{"compound": "MgZn₃O₄", "space_group": "P3m1", "system": "(112̄0) slab, 8.2 Å slab", "method": "PBE+D3", "EA [eV]": 4.30}
{"compound": "Fe", "space_group": "Fm3̄m", "method": "revPBE", "remark": "doubtful", "near-Fermi-level density of states (DOS, window half-width ≈ 0.2 eV) [states/eV per atom]": 1.613, "⟨v_F⟩ [10⁵ m/s]": 3.755}
{"compound": "NaCl-type KI", "system": "(001) slab, 10.5 Å slab", "method": "DFT (LDA)", "EA [eV]": 1.89, "measured": "KI (Fm-3m): electron affinity 1.1 eV"}
{"compound": "Ge3N4", "space_group": "I-43d", "system": "neutral Ge interstitial, 28-atom cell", "method": "DFT (PBE)", "calculated E_LUMO − E_HOMO [eV]": 0.103}
{"compound": "WMoS2Se2", "space_group": "P-6m2", "system": "Nb substituting for Mo, 1 in 4", "method": "MACE-MPA-0+D3(BJ) (machine-learned potential)", "substitution energy [eV]": -0.39}
{"compound": "Be₃Zn₃S₄Se₂", "space_group": "Cm", "system": "(010) slab, 16.8 Å slab", "method": "HSE06@PBE", "calculated direct band gap [eV]": 3.950}
{"compound": "Ti₂HfCN₂", "space_group": "I4/mmm", "system": "(110) slab, 4.4 Å slab", "method": "DFT (PBE)", "surface energy γ [J/m^2]": 1.40}
{"compound": "PdNiSi₂", "space_group": "P2₁", "method": "MACE-MPA-0 (machine-learned potential)", "E_form [eV atom⁻¹]": -0.39}
{"compound": "Cd₃HgZnTe₅", "space_group": "Cm", "system": "(010) slab, 9.1 Å slab", "method": "PBE+D3(BJ)", "IP [eV]": 5.10}
{"compound": "hcp Cd", "system": "(0001) slab, 10.6 Å slab", "method": "DFT (PBE)", "mean nearest-neighbor separation [Å]": 3.020, "height difference between the highest and lowest nuclei in the film [Å]": 8.502, "minimum distance between any two atoms [Å]": 3.020}
{"compound": "Ti₄Si₃Ge", "space_group": "Fmmm", "system": "point defect V_Ti⁰ (site 2 of 2), 32-atom supercell, elemental reference states", "method": "PET-OMat-S (machine-learned potential)", "defect formation enthalpy ΔH_f [eV]": 1.59}
{"compound": "PbGe2C", "space_group": "P-6m2", "system": "(11-20) surface, 5.9 Å film", "method": "DFT (PBE)", "work function Φ [eV]": 4.05}
{"compound": "ZrSiC₂", "space_group": "P6₃mc", "system": "(101̄0) slab, 8.5 Å slab", "method": "HSE06@PBE", "IP [eV]": 3.40}
{"compound": "tetragonal TlInTe2", "space_group": "I4/mcm", "system": "Pb substituting for Tl, 1 in 8", "method": "MACE-MPA-0 (machine-learned potential)", "substitution energy [eV]": 0.35}
{"compound": "BaSrHf₂O₆", "space_group": "Imm2", "method": "PW91", "remark": "doubtful: it includes the strain energy of another functional's geometry", "E_form [eV atom⁻¹]": -3.49}
{"compound": "AuCuSn₈", "space_group": "C222", "method": "DFT (PBE)", "E_form [eV atom⁻¹]": -0.03}
{"compound": "PtPdSe₂Te₂", "system": "two-dimensional crystal", "method": "DFT (PBE)", "remark": "doubtful", "IP [eV]": 5.05}
{"compound": "IrPdGe₂", "space_group": "Pmc2₁", "method": "DFT (PBEsol)", "E_form [eV atom⁻¹]": -0.45}
{"compound": "MgS₂", "space_group": "R3̄m", "system": "(112̄0) slab, 21.9 Å slab", "method": "r²SCAN+D4", "remark": "doubtful: it includes the strain energy of another functional's geometry", "surface energy γ [J/m^2]": 0.77}
{"compound": "CdZn₄Se₅", "space_group": "R3m", "system": "(112̄0) slab, 8.2 Å slab", "method": "DFT (r2SCAN)", "IP [eV]": 6.03}
{"compound": "MgSnAs2", "system": "(11-20) film, about 9 Å thick (on the ordered crystal's own axes)", "method": "DFT (PBE)", "IP [eV]": 5.08}
{"compound": "tetragonal spinel Mn₃O₄", "system": "point defect Cr_Mn (site 1 of 2), on 1 of 12 sublattice sites", "method": "DFT (PBEsol)", "a [Å]": 5.641, "unit-cell edge length c [Å]": 9.405, "average distance from the dopant site to its 4 nearest neighbors [Å]": 1.905, "ΔV/V (per-atom volumes) [%]": -0.615}
{"compound": "CuGaAl₄O₈", "space_group": "F4̄3m", "system": "point defect V_O⁰ (next to 3 Al and 1 Cu), 28-atom supercell", "method": "vdW-DF-cx", "near-Fermi-level density of states (DOS, window half-width ≈ 0.4 eV) [states/eV per atom]": 0.014}
{"compound": "AgCuAl", "space_group": "P3m1", "method": "DFT (PBEsol)", "K_0 [GPa]": 120}
{"compound": "YCu2Er", "space_group": "Fm-3m", "system": "Zn substituting for Cu, 1 in 16", "method": "DFT (PBEsol)", "remark": "doubtful", "substitution energy [eV]": -0.30}
{"compound": "Cu", "space_group": "Fm-3m", "system": "Au substituting for Cu, 1 in 27", "method": "DFT (PBEsol)", "remark": "doubtful: the k-mesh, or the interpolation on it, may be too coarse", "near-Fermi-level density of states (DOS, window half-width ≈ 0.4 eV) [states/eV per atom]": 0.295}
{"compound": "Sr₂MgN₂", "space_group": "I4/mmm", "method": "DFT (r2SCAN)", "crystal density [g cm⁻³]": 3.742, "mean nearest-neighbor separation [Å]": 2.223, "mean separation ⟨d⟩ between magnesium and its 2 closest neighbors [Å]": 1.960}
{"compound": "InAlGa2O6", "space_group": "R3", "method": "DFT (PBE)", "m_h* (harmonic average over directions) [m_e]": 1.673, "alloy formation enthalpy from the R3 parent compounds InGa₃O₆ and InAl₃O₆ [meV atom⁻¹]": -1.268}
{"compound": "Ag4WO4", "space_group": "I4/mmm", "method": "DFT (r2SCAN)", "a [Å]": 7.179, "unit-cell edge length c [Å]": 4.958, "crystal density [g cm⁻³]": 8.829, "mean nearest-neighbor separation [Å]": 2.109, "minimum distance between any two atoms [Å]": 1.892}
{"compound": "SnGe₂SiO₈", "space_group": "Pmmm", "method": "DFT (r2SCAN)", "K_0 [GPa]": 262}
{"compound": "Sn2SiGe7C10", "space_group": "C2", "method": "DFT (r2SCAN)", "CBM effective mass [m_e]": 0.33}
{"compound": "3R-WS₂", "space_group": "R3m", "system": "two-dimensional crystal, 1L", "method": "rev-vdW-DF2", "EA [eV]": 4.01}